First-principles data

Compound & Space group & System & Theory & Elastic strain energy [meV/atom] & Average in-plane normal stress (+ tensile, − compressive) [GPa] \\
\hline
Ti2GeSi3 & C2 & -4.5% (001) biaxial strain & PET-OMat-S (machine-learned potential) & 57.14 & -15.35 \\
In3Al2As5 & R3m & +2% biaxial strain in the (0001) plane & GFN1-xTB (tight binding) & 5.255 & 1.678 \\
hexagonal LaCl3 & - & -2.4% (0001) biaxial strain & CHGNet 0.3.0 (machine-learned potential) & 2.843 & -0.708 \\
WCrS2Se2 & P3m1 & -3% (0001) biaxial strain & PET-MAD-S 1.6+D3(BJ) (machine-learned potential) & 26.73 & -8.028 \\